Calculated properties

CF2 adsorbed on amorphous HfO2 with 6.7 F per nm², coverage 0.84 per nm², reacted: split into CF (on Hf and O) and F (on Hf), 1 C-F bond opened by RPBE-D3//r²SCAN+rVV10 (remark: not checked against measurements; one small patch, and a learned potential made the glass; the surface is metastable, as it has a lower form; other products may be lower) → reactive adsorption energy from the gas (negative if exothermic) -1.27 eV
atomic S adsorbed on α-quartz SiO2(0001) with 9.7 geminal silanols per nm², coverage 0.70 per nm², reacted: SOH (with OH from the surface, on Si) by ωB97M-V//r²SCAN+rVV10 (remark: the same calculation in r2SCAN+rVV10 missed its lab check; other products may be lower) → reactive adsorption energy from the gas (negative if exothermic) -1.01 eV
CF adsorbed on the clean, buckled-dimer Si(100)-p(2×2) surface, coverage 0.85 per nm², reacted: split into C (on Si) and F (on Si), 1 C-F bond opened by HSE06-D3//r²SCAN+rVV10 (remark: the same calculation in r2SCAN+rVV10 missed its lab check; other products may be lower) → reactive adsorption energy from the gas (negative if exothermic) -5.61 eV
O2 adsorbed on TiN(111), with a full layer of O in the places of the next N, coverage 1.08 per nm², reacted: split into 2 × O (on Ti), 1 O-O bond opened by vdW-DF2 (remark: not checked against measurements; an idealized termination; other products may be lower) → reactive adsorption energy from the gas (negative if exothermic) -6.11 eV